First-principles data

According to DFT-HSE06, a Ni atom occupying an Au lattice site (NiAu) in LaAuO2 [R-3m] (25% Ni) (remark: doubtful) has a calculated widest DOS gap near the Fermi level EF of 1.392 eV. At the r²SCAN+rVV10 level, a 2D sheet of SnCuO2 [Cm] (1 layer) shows a work function φ of 4.78 eV. At the DFT (LDA) level, SrPtAs [P63/mmc] shows a near-Fermi-level density of states (DOS, window half-width ≈ 0.4 eV) of 0.557 states/eV per atom. According to HSE06@PBE, a sheet of BiSbSeTe2 [P21/m] (3 layers) has a calculated smallest valence-to-conduction band gap at the same k-point of 0.712 eV. At the r²SCAN+D3(BJ) level, the (10-11) facet of In [R-3m] (5.8 Å film) (remark: doubtful) shows a near-Fermi-level density of states (DOS, window half-width ≈ 0.2 eV) of 0.623 states/eV per atom. According to DFT-PBEsol, a sheet of HfSSe [P3m1] (2 layers) (remark: doubtful) has an IP of 5.98 eV. At the DFT-PBE level, the (10-10) facet of CdZn2Se3 [P63mc] (7.1 Å film) shows an electron affinity χ of 3.98 eV. At the DFT-PBE level, the (010) surface of AgAlSSe [Cc] (8.3 Å film) shows a nearest-neighbor distance averaged over all atoms of 2.372 Å, a height difference between the highest and lowest nuclei in the film of 7.426 Å and a shortest nearest-neighbor distance of 2.263 Å. According to r²SCAN+rVV10, a Ge atom occupying a Si lattice site (GeSi) in LuRu2Si2 [I4/mmm] (1 in 10) has a substitutional energy of 0.68 eV. At the rSCAN level, a Hg atom occupying an In lattice site (HgIn) (site 1 of 2) in In2Ga2Se3Te [P3m1] (1 in 8) (remark: doubtful: it includes the strain energy of another functional's geometry) shows a substitutional energy of 1.37 eV. At the SevenNet-0 (machine-learned potential) level, Sr2CaMgF8 [I4/mmm] shows a frequency of the highest optical mode at Γ in the computed cell of 382.5 1/cm. At the DFT-PBEsol level, the (010) surface of GeSi5 [Imm2] (5.8 Å film, hydrogen-capped) shows an electron affinity χ of 3.33 eV. At the AM05 level, a neutral H interstitial in vacancy-ordered double perovskite Cs2SnCl6 [Fm-3m] (36-atom cell, from the pure elements) (remark: doubtful: it includes the strain energy of another functional's geometry) shows a defect formation energy of 0.92 eV. According to HSEsol, the (11-20) facet of Hg2Zn3S5 [R3m] (5.9 Å film) has an IP of 6.58 eV. According to DFT-PBEsol, an In atom occupying a Cd lattice site (InCd) in CdHg2S3 [P3m1] (1 in 4) (remark: doubtful: it includes the strain energy of another functional's geometry) has a substitutional energy of 0.38 eV. According to SevenNet-0 (machine-learned potential), Hf3ZrN4 [Imm2] has a volume of 11.8 Å3/atom.